First-principles data

Task: estimate the DD-r2SCAN result for the S_Si–Se_Si pair in Si (overall spin moment 1 μB when the defect charge is +1, 0 μB when it is 0) (remark: depends on the cell's size; such values missed their lab check).
Answer: relaxation energy (charge +1, from the geometry of charge 0) 0.02 eV, Huang Rhys factor (charge +1, from the geometry of charge 0) 0.69, effective phonon energy (charge +1, along the +1/0 configuration coordinate) 23 meV, relaxation energy (charge 0, from the geometry of charge +1) 0.01 eV, Huang Rhys factor (charge 0, from the geometry of charge +1) 0.67 and effective phonon energy (charge 0, along the +1/0 configuration coordinate) 22 meV

Q: What does HSE06 give for the point defect Ag_Zr in monoclinic ZrO2 (#14) (overall spin moment 1 μB when the defect charge is -2, 0 μB when it is -3) (remark: such values missed their lab check)?
A: The relaxation energy (charge -2, from the geometry of charge -3) is 1.11 eV, the Huang Rhys factor (charge -2, from the geometry of charge -3) is 47, the effective phonon energy (charge -2, along the -2/-3 configuration coordinate) is 19 meV, the relaxation energy (charge -3, from the geometry of charge -2) is 1.26 eV, the Huang Rhys factor (charge -3, from the geometry of charge -2) is 55 and the effective phonon energy (charge -3, along the -2/-3 configuration coordinate) is 19 meV.

Task: estimate the DD-r2SCAN result for the Cd_Ga–Cd_Ga pair in GaN (overall spin moment 1 μB when the defect charge is -1, 0 μB when it is -2) (remark: the pair isn't bound at some charges; such values missed their lab check).
Answer: relaxation energy (charge -1, from the geometry of charge -2) 0.40 eV, Huang Rhys factor (charge -1, from the geometry of charge -2) 9.4, effective phonon energy (charge -1, along the -1/-2 configuration coordinate) 33 meV, relaxation energy (charge -2, from the geometry of charge -1) 0.46 eV, Huang Rhys factor (charge -2, from the geometry of charge -1) 10 and effective phonon energy (charge -2, along the -1/-2 configuration coordinate) 37 meV

Q: What does HSE06 give for the point defect Tc_Ti in tetragonal SrTiO3 (overall spin moment 0 μB when the defect charge is +3, 1 μB when it is +2) (remark: depends on the cell's size; may include a distortion of the host itself; such values missed their lab check)?
A: The relaxation energy (charge +3, from the geometry of charge +2) is 0.90 eV, the Huang Rhys factor (charge +3, from the geometry of charge +2) is 20, the effective phonon energy (charge +3, along the +3/+2 configuration coordinate) is 35 meV, the relaxation energy (charge +2, from the geometry of charge +3) is 0.90 eV, the Huang Rhys factor (charge +2, from the geometry of charge +3) is 20 and the effective phonon energy (charge +2, along the +3/+2 configuration coordinate) is 35 meV.

Q: What does r²SCAN give for the La_Zr–v_O pair in ordered Hf0.5Zr0.5O2 (#7) (on the O sublattice with 1 Hf and 2 Zr neighbours, average bond length 2.11 Å, total magnetization 1 μB for q = +2 and 0 μB for q = +1) (remark: one charge would lose its carrier to a band; from an extrapolated curve; such values missed their lab check)?
A: The relaxation energy (charge +2, from the geometry of charge +1) is 0.89 eV and the Huang Rhys factor (charge +2, from the geometry of charge +1) is 29.

Task: estimate the HISS result for the point defect As_O in ZnO (overall spin moment 1 μB when the defect charge is 0, 0 μB when it is -1) (remark: such values missed their lab check).
Answer: relaxation energy (charge 0, from the geometry of charge -1) 0.70 eV, Huang Rhys factor (charge 0, from the geometry of charge -1) 20, effective phonon energy (charge 0, along the 0/-1 configuration coordinate) 29 meV, relaxation energy (charge -1, from the geometry of charge 0) 0.73 eV, Huang Rhys factor (charge -1, from the geometry of charge 0) 20 and effective phonon energy (charge -1, along the 0/-1 configuration coordinate) 31 meV

Q: What does DD-r2SCAN give for Mg on Hf's site next to a vacancy of O in monoclinic HfO2 (P21/c) (on the O site with 4 Hf neighbours at a mean 2.20 Å, net spin 1 μB at charge -1 and 0 μB at charge -2, in a metastable form at charge -1) (remark: such values missed their lab check)?
A: The relaxation energy (charge -1, from the geometry of charge -2) is 1.03 eV, the Huang Rhys factor (charge -1, from the geometry of charge -2) is 31, the effective phonon energy (charge -1, along the -1/-2 configuration coordinate) is 27 meV, the relaxation energy (charge -2, from the geometry of charge -1) is 1.02 eV, the Huang Rhys factor (charge -2, from the geometry of charge -1) is 30 and the effective phonon energy (charge -2, along the -1/-2 configuration coordinate) is 28 meV.

Q: What does HSE06 give for N on O's site next to Si on Ga's site in InGaZnO4 (P2/m) (with its cations ordered, on the O site with 2 Ga + 2 Zn neighbours at a mean 2.03 Å, net spin 0 μB at charge +2 and 1 μB at charge +1, in a metastable form at charge +2) (remark: a lower electronic state was found; such values missed their lab check)?
A: The relaxation energy (charge +2, from the geometry of charge +1) is 1.22 eV.

Task: estimate the HISS result for the point defect Ru_i in GaAs (overall spin moment 0 μB when the defect charge is +2, 1 μB when it is +1) (remark: such values missed their lab check).
Answer: relaxation energy (charge +2, from the geometry of charge +1) 0.22 eV, Huang Rhys factor (charge +2, from the geometry of charge +1) 15, effective phonon energy (charge +2, along the +2/+1 configuration coordinate) 14 meV, relaxation energy (charge +1, from the geometry of charge +2) 0.20 eV, Huang Rhys factor (charge +1, from the geometry of charge +2) 14 and effective phonon energy (charge +1, along the +2/+1 configuration coordinate) 14 meV

Q: What does DD-r2SCAN give for the point defect Re_In in InP (overall spin moment 1 μB when the defect charge is +1, 0 μB when it is 0) (remark: such values missed their lab check)?
A: The relaxation energy (charge +1, from the geometry of charge 0) is 0.09 eV, the Huang Rhys factor (charge +1, from the geometry of charge 0) is 4.5, the effective phonon energy (charge +1, along the +1/0 configuration coordinate) is 17 meV, the relaxation energy (charge 0, from the geometry of charge +1) is 0.10 eV, the Huang Rhys factor (charge 0, from the geometry of charge +1) is 4.5 and the effective phonon energy (charge 0, along the +1/0 configuration coordinate) is 18 meV.

Task: estimate the HISS result for a vacancy of O in rutile SnO2 (P42/mnm) (net spin 0 μB at charge +2 and 1 μB at charge +1) (remark: from an extrapolated curve; such values missed their lab check).
Answer: relaxation energy (charge +1, from the geometry of charge +2) 0.95 eV and Huang Rhys factor (charge +1, from the geometry of charge +2) 30

Q: What does HISS give for the point defect Sc_Ce in ceria (CeO2) (#225) (overall spin moment 3 μB when the defect charge is +2, 2 μB when it is +1) (remark: the same atoms are lower as another defect; such values missed their lab check)?
A: The relaxation energy (charge +2, from the geometry of charge +1) is 1.21 eV, the Huang Rhys factor (charge +2, from the geometry of charge +1) is 43, the effective phonon energy (charge +2, along the +2/+1 configuration coordinate) is 25 meV, the relaxation energy (charge +1, from the geometry of charge +2) is 1.26 eV, the Huang Rhys factor (charge +1, from the geometry of charge +2) is 41 and the effective phonon energy (charge +1, along the +2/+1 configuration coordinate) is 28 meV.

Q: What does HSE06 give for the point defect Tc_Si in β-Si3N4 (total spin moment of 1 μB in the -2 charge state and 0 μB in the -3 charge state, with a metastable structure in the -2 charge state) (remark: one charge is never the lowest (negative U); such values missed their lab check)?
A: The relaxation energy (charge -2, from the geometry of charge -3) is 0.76 eV, the Huang Rhys factor (charge -2, from the geometry of charge -3) is 16, the effective phonon energy (charge -2, along the -2/-3 configuration coordinate) is 37 meV, the relaxation energy (charge -3, from the geometry of charge -2) is 0.77 eV, the Huang Rhys factor (charge -3, from the geometry of charge -2) is 16 and the effective phonon energy (charge -3, along the -2/-3 configuration coordinate) is 39 meV.

Task: estimate the r²SCAN result for the point defect Ti_Hf in hafnon (HfSiO4) (overall spin moment 0 μB when the defect charge is 0, 1 μB when it is -1) (remark: such values missed their lab check).
Answer: relaxation energy (charge 0, from the geometry of charge -1) 0.86 eV, Huang Rhys factor (charge 0, from the geometry of charge -1) 15, effective phonon energy (charge 0, along the 0/-1 configuration coordinate) 47 meV, relaxation energy (charge -1, from the geometry of charge 0) 0.88 eV, Huang Rhys factor (charge -1, from the geometry of charge 0) 15 and effective phonon energy (charge -1, along the 0/-1 configuration coordinate) 47 meV

Task: estimate the DD-r2SCAN result for the point defect Cu_Y in cubic Y2O3 (#206) (6-fold O-coordinated Y site, mean distance 2.28 Å, total magnetic moment 2 μB for q = 0 and 1 μB for q = -1, metastable configuration for q = -1) (remark: such values missed their lab check).
Answer: relaxation energy (charge 0, from the geometry of charge -1) 1.21 eV, Huang Rhys factor (charge 0, from the geometry of charge -1) 31, effective phonon energy (charge 0, along the 0/-1 configuration coordinate) 34 meV, relaxation energy (charge -1, from the geometry of charge 0) 1.32 eV, Huang Rhys factor (charge -1, from the geometry of charge 0) 40 and effective phonon energy (charge -1, along the 0/-1 configuration coordinate) 29 meV

Q: What does HISS give for the point defect N_O in rhombohedral LaAlO3 (#167) (overall spin moment 2 μB when the defect charge is +1, 1 μB when it is 0) (remark: one charge is never the lowest (negative U); the spin is unsure; such values missed their lab check)?
A: The relaxation energy (charge +1, from the geometry of charge 0) is 1.12 eV, the Huang Rhys factor (charge +1, from the geometry of charge 0) is 30, the effective phonon energy (charge +1, along the +1/0 configuration coordinate) is 31 meV, the relaxation energy (charge 0, from the geometry of charge +1) is 1.21 eV, the Huang Rhys factor (charge 0, from the geometry of charge +1) is 31 and the effective phonon energy (charge 0, along the +1/0 configuration coordinate) is 33 meV.

Task: estimate the r²SCAN result for the point defect W_Al in AlN (overall spin moment 4 μB when the defect charge is -1, 5 μB when it is -2) (remark: such values missed their lab check).
Answer: relaxation energy (charge -1, from the geometry of charge -2) 1.04 eV, Huang Rhys factor (charge -1, from the geometry of charge -2) 45, effective phonon energy (charge -1, along the -1/-2 configuration coordinate) 19 meV, relaxation energy (charge -2, from the geometry of charge -1) 0.90 eV, Huang Rhys factor (charge -2, from the geometry of charge -1) 38 and effective phonon energy (charge -2, along the -1/-2 configuration coordinate) 19 meV

Task: estimate the DD-RSH-CAM result for the point defect Sr_Al in ordered AlSb0.5As0.5 (#115) (alloy with ordered site occupancies) (remark: unreliable, as a larger cell changes the relaxation energy greatly; this method missed its lab check on levels).
Answer: relaxation energy (electron capture at charge 0) 0.23 eV and mean phonon energy (electron capture at charge 0) 30 meV

Task: estimate the r²SCAN result for the point defect Ni_La in hexagonal La2O3 (overall spin moment 4 μB when the defect charge is +1, 3 μB when it is 0) (remark: the same atoms are lower as another defect; from an extrapolated curve; such values missed their lab check).
Answer: relaxation energy (charge +1, from the geometry of charge 0) 0.53 eV and Huang Rhys factor (charge +1, from the geometry of charge 0) 15

Q: What does DD-r2SCAN give for the point defect Se_O in beta-Ga2O3 (4-fold Ga-coordinated O site, mean distance 2.01 Å, total magnetic moment 0 μB for q = +4 and 1 μB for q = +3, metastable configuration for q = +3) (remark: it has rearranged away from the named sites; one charge is never the lowest (negative U); an unsure charge correction; such values missed their lab check)?
A: The relaxation energy (charge +4, from the geometry of charge +3) is 2.18 eV, the Huang Rhys factor (charge +4, from the geometry of charge +3) is 62, the effective phonon energy (charge +4, along the +4/+3 configuration coordinate) is 32 meV and the effective phonon energy (charge +3, along the +4/+3 configuration coordinate) is 38 meV.

Q: What does HSE06 give for the point defect Ge_Cd in CdTe (overall spin moment 1 μB when the defect charge is +1, 0 μB when it is 0) (remark: such values missed their lab check)?
A: The relaxation energy (charge +1, from the geometry of charge 0) is 0.28 eV, the Huang Rhys factor (charge +1, from the geometry of charge 0) is 21, the effective phonon energy (charge +1, along the +1/0 configuration coordinate) is 12 meV, the relaxation energy (charge 0, from the geometry of charge +1) is 0.30 eV, the Huang Rhys factor (charge 0, from the geometry of charge +1) is 23 and the effective phonon energy (charge 0, along the +1/0 configuration coordinate) is 12 meV.

Task: estimate the HISS result for the point defect v_O in wurtzite BeO (#186) (overall spin moment 0 μB when the defect charge is -2, 1 μB when it is -3) (remark: a lower electronic state was found; one charge is never the lowest (negative U); such values missed their lab check).
Answer: relaxation energy (charge -2, from the geometry of charge -3) 2.36 eV and relaxation energy (charge -3, from the geometry of charge -2) 1.48 eV

Q: What does r²SCAN give for C on B's site in BN (F-43m) (net spin 0 μB at charge +1 and 1 μB at charge 0) (remark: one charge is never the lowest (negative U); from an extrapolated curve; such values missed their lab check)?
A: The relaxation energy (charge 0, from the geometry of charge +1) is 1.77 eV and the Huang Rhys factor (charge 0, from the geometry of charge +1) is 21.

Task: estimate the r²SCAN result for the point defect Si_Al in α-Al2O3 (#167) (total spin moment of 1 μB in the 0 charge state and 0 μB in the -1 charge state, with a metastable structure in the 0 charge state) (remark: it has rearranged away from the named sites; one charge is never the lowest (negative U); such values missed their lab check).
Answer: relaxation energy (charge 0, from the geometry of charge -1) 1.94 eV, Huang Rhys factor (charge 0, from the geometry of charge -1) 30, effective phonon energy (charge 0, along the 0/-1 configuration coordinate) 59 meV, relaxation energy (charge -1, from the geometry of charge 0) 1.96 eV, Huang Rhys factor (charge -1, from the geometry of charge 0) 26 and effective phonon energy (charge -1, along the 0/-1 configuration coordinate) 69 meV